formula & symmetry & system & functional & remark & result & experiment \\
\hline
Pr3BiO6 & R-3 & - & HSE06 hybrid DFT & 4f moments left out & total magnetic moment per atom 0.00 μ_B/atom & - \\
ScTeBr & Pmmn & - & rev-vdW-DF2 & - & cell volume per atom 30.1 Å^3/atom & - \\
CaC2-type BaO₂ & - & - & HSE06 hybrid DFT & - & theoretical direct band gap 3.85 eV & - \\
Hf₃As & C2/c & - & r2SCAN meta-GGA & - & formation enthalpy -0.72 eV/atom & - \\
Bi₁₃O₂₀ & I23 & - & r2SCAN+rVV10 & with most of the surface rearranged & elongation of the Wulff polyhedron 1; flatness of the equilibrium crystal shape 1; Wulff-shape surface energy Σγ_hkl A_hkl/ΣA_hkl 0.63 J m-2; formation energy E_f of 5 nm NPs -1.227 eV/atom; sphericity Ψ of the equilibrium particle shape 0.96 & - \\
La2NiAl6Si4 & R-3m & - & r2SCAN meta-GGA & - & crystallographic density Dx 3.88 g/cc; energy relative to competing phases -6 meV per atom; cohesive energy 4.54 eV/atom; DOS at EF 0.22 per eV per atom & - \\
Pd₄W & R-3m & - & r2SCAN meta-GGA & - & formation enthalpy 0.01 eV/atom & - \\
La3VO6 & Cmc21 & (110) surface & r2SCAN+U & with the H2O split & H₂O adsorption energy at a metal or metalloid cation site -1.48 eV & - \\
arsenopyrite-type RuSbS & - & start: HSE06 & G₀W₀@HSE06 with spin-orbit coupling & - & theoretical bandgap 1.55 eV & - \\
ZnAu₂Ag₂ & C2/m & - & r2SCAN meta-GGA & - & formation enthalpy -0.10 eV/atom & - \\
Al₂MnGe(010) slab & Cmcm & - & r2SCAN meta-GGA & - & r²SCAN adsorption energy of F -1.758 eV & - \\
Mo₁₂NbSc₇O₄₈ & P1 & - & r2SCAN meta-GGA & - & cell volume per atom 18.2 Å^3/atom & - \\
RhMg₂Ce(010) slab & Cmcm & - & r2SCAN meta-GGA & - & surface energy 0.90 J m-2 & - \\
Sn₂P₂S₆ & R-3 & - & vdW-DF-cx & - & crystallographic density Dx 3.45 g/cc; energy relative to competing phases 57 meV per atom & Sn2P2S6 (monoclinic, second modification): density 3.6 g/cm³ \\
BiCa₂K₃O₆ & C2/m & - & r2SCAN meta-GGA & - & shear modulus G 45 GPa; Young's modulus of elasticity 112 GPa & - \\
La2ZnO4 & Pnma & interstitial Br & r2SCAN meta-GGA & - & relaxation volume of one Br interstitial 17.4 Å³; change in total magnetization of the cell upon insertion of one Br atom 1 μB & - \\
CaAgF4 & I4/mcm & (100) surface & r2SCAN meta-GGA & - & surface energy 0.57 J m-2 & - \\
SnRb₄O₃ & Pbca & substitutional K on the Sn site & r2SCAN+rVV10, against HSE06's band edges & - & acceptor ionization energy ΔEA from the valence band edge 0.84 eV; min(ET − EV, EC − ET) for the deepest defect level 0.84 eV & - \\
CuZr₃S & Cmcm & - & r2SCAN meta-GGA & - & formation enthalpy -0.81 eV/atom & - \\
Al₄SrO₇ & C2/c & - & a calculation of effective masses (r2SCAN on HSE06's structure, without spin-orbit coupling) & or more & highest hole effective mass in any crystal direction 50 m0 & - \\
Ruddlesden-Popper Ba2ZrO4 & I4/mmm & (001) surface & r2SCAN meta-GGA & - & surface energy 0.60 J m-2 & - \\
CoMnB₃(131) slab & Cmcm & - & r2SCAN meta-GGA & on (131), nearest to Co & DFT-r2SCAN reaction barrier for H₂ dissociation starting from the free molecule and clean surface 0 eV & - \\
CdAg₂SiS₄ & Pc & - & r2SCAN+rVV10 & - & crystallographic density Dx 4.58 g/cc; energy relative to competing phases -10 meV per atom; cohesive energy 3.66 eV/atom & - \\
Fe₃Ti₂Ge & P6₃/mmc & - & r2SCAN meta-GGA & - & formation enthalpy -0.38 eV/atom & - \\
NiCu₂O₄(110) slab & C2/c & - & r2SCAN meta-GGA & - & surface energy 1.20 J m-2 & - \\
C₄O₂S₄ & P2₁/c & - & r2SCAN+rVV10 & - & bulk modulus 13 GPa & - \\
PdAs₂O₆ & P-31m & F in an interstitial position & r2SCAN meta-GGA & - & binding energy Eb of one inserted F atom -2.03 eV; relaxation volume of one F interstitial 10.9 Å³; change in total magnetization of the cell upon insertion of one F atom 1 μB & - \\
BiPt₂Sb(11-20) slab & P-6m2 & - & r2SCAN+rVV10 & - & surface energy 0.89 J m-2 & - \\
Mo₁₁W₁₂RuO₄₈ & Cmmm & - & r2SCAN+U & - & formation enthalpy -2.07 eV/atom & - \\
GeIrSe & P2₁ & - & HSE06 hybrid DFT & - & theoretical bandgap 1.36 eV & - \\
Ta₄CaO₁₁(10-10) slab & P6₃22 & - & r2SCAN meta-GGA & - & surface energy 1.30 J m-2 & - \\
Sn₄Pd₈DyLi₃(110) slab & Pm-3m & - & RPBE & - & E_ads(O) from RPBE 0.02 eV; CO adsorption energy using the revised PBE functional of Hammer, Hansen and Nørskov -0.77 eV; relative adsorption energy Ead(O) − Ead(CO) at the RPBE level 0.789 eV & - \\